DFT results

According to r2SCAN, Zr₂Fe₂Ni₅ in C2/m has a magnetic moment per atom of 0.67 μ_B/atom.
According to r2SCAN, La₃Ag₃Au in Imm2 has a N(EF) with SOC of 0.81 per eV per atom.
According to r²SCAN+rVV10, Cs₂RbAg₂Br₇ in I4/mmm has an enthalpy of formation of -1.24 eV atom⁻¹.
According to r2SCAN, Hf2ZrCu9 in R-3m has a maximum ρλ over the transport axes of 22.1 ×10⁻¹⁶ Ω m² and a spin polarization of the current of -16 %.